{"compound": "SnGeMnTe4", "space_group": "Cm", "method": "r2SCAN+rVV10", "remark": "doubtful: it includes the strain energy of another functional's geometry", "energy of mixing from Sn2MnTe4 and Ge2MnTe4 in the C2/m structure [meV/atom]": 1.661}